formula, space group, case, theory, remark, result
NbZrSr2O6, "I4/m, tetragonal", "(100) biaxial strain, ε = +2.4%", DFT-PBE, -, density of states within about 0.2 eV of the Fermi energy 0.259 states/eV per atom; strain energy 13.54 meV atom⁻¹; average in-plane stress (σxx + σyy)/2 (tensile > 0) 6.411 GPa
FeSi-type chromium monosilicide, -, uniaxial [111] strain of +1.5%, DFT (r2SCAN), -, density of states within about 0.2 eV of the Fermi energy 0.971 states/eV per atom
LuCsS2, "R-3m, rhombohedral", -, PBE0@PBE, -, theoretical band gap Eg 3.83 eV
AlBP2, P3m1, -, DFT (LDA), -, mean atomic volume 15.4 Å3/atom
CuMg3O4, "Pm-3m, cubic", -, DFT-PBE, without LO-TO splitting, ω_max(Γ) 508 cm-1
Mo2W2S7Se, "Pm, monoclinic", -, r2SCAN+D3(BJ), -, mean atomic volume 18.2 Å3/atom
Hf4Ge3Sn, R3m, -, SCAN, doubtful: it includes the strain energy of another functional's geometry, E_f -0.45 eV/atom
TaNbAl6, C2/m, at 8 GPa, DFT-PBEsol, -, mean atomic volume 14.8 Å3/atom